First-principles data

[r²SCAN+rVV10] CsSeCN in Pnma, (100) surface, ending in Se over C (out of CsC), N, Cs (out of CsC) and Se, from the bulk band edges: ionization energy = 6.78 eV
[r²SCAN with HSE06 band edges] monoclinic zirconium dioxide, P_{Zr} defect, at the defect's most favorable μ limit: ΔE_f(q = +1) with the Fermi energy at the VBM = -0.44 eV, ΔE_f(q = 0) with the Fermi energy at the VBM = 3.19 eV, ΔE_f(q = -1) with the Fermi energy at the VBM = 5.99 eV
[DFT (r2SCAN)] double perovskite La₂NiIrO₆ (0 1 0) surface, outermost layer half a plane of O, subsurface half a plane of O and La: specific surface energy = 1.44 J m-2
[hybrid DFT (HSE06)] hafnon (hafnium silicate), N_{O} defect: E(2+/1+) - E_VBM = 1.12 eV, E_CBM - E(2+/1+) = 6.12 eV, E(1+/0) - E_VBM = 1.39 eV, E_CBM - E(1+/0) = 5.85 eV, E(0/1-) - E_VBM = 2.60 eV, E_CBM - E(0/1-) = 4.64 eV
[r²SCAN with HSE06 band edges] wurtzite-derived zinc silicon nitride, Al_{Si} defect (remark: further charges may be stable): number of unpaired spins in charge state 0 = 1, number of unpaired spins in charge state -1 = 0.00
[r²SCAN+rVV10] Gd₆FeBi₂ (11-20) surface in #189, outermost layer Gd, subsurface 2 Gd: work function Φ = 3.22 eV
[hybrid DFT (HSE06)] chalcopyrite-type zinc tin phosphide, V_{Sn} defect (remark: further charges may be stable): E(2+/1+) - E_VBM = 0.14 eV, E_CBM - E(2+/1+) = 1.53 eV, E(1+/0) - E_VBM = 0.30 eV, E_CBM - E(1+/0) = 1.38 eV
[DFT (r2SCAN)] YBiO4 in P2/c, neutral Y vacancy, Y-rich: E_form = 14.24 eV
[r²SCAN+rVV10] Y₄SnTe₃ (1 0 0) surface in #139, outermost layer Y₄SnTe₃, subsurface Y₄SnTe₃: specific surface energy = 0.65 J m-2
[r²SCAN with HSE06 band edges] Cd₃BeS₄ in #121, V_{Be} defect (remark: further charges may be stable): emission FWHM at 300 K for electron capture in charge state -1 = 0.35 eV
[r²SCAN+rVV10] orthorhombic tungsten ditelluride (0 0 1) surface, outermost layer Te, subsurface Te and W: surface energy γ̄ (mean of top and bottom surfaces) = 0.17 J m-2, work of cleavage = 21.7 meV/Å^2, isotropic part of the mean tensile surface stress = 0.2 N/m
[r²SCAN with HSE06 band edges] rutile GeO2 in P42/mnm, C on O's site (remark: further charges may be stable): E(0/1-) - E_VBM = 2.15 eV, E_CBM - E(0/1-) = 1.58 eV